Simulation summary

compound, system, functional, remark, adsorption energy before reaction (negative if bound) [eV], reaction energy (from the separated reactants to the product) [eV]
otherwise H-covered Si(001)-2×1 with rebonded SB steps, "reaction PH3(g) → PH2* + H* (dissociative adsorption) at two neighbouring rebonded atoms at a step's foot (bare Si and bare Si), 4.73 nm² cell", HSE06-D3(BJ)//r2SCAN+rVV10, not checked against measurements, -1.12, -2.68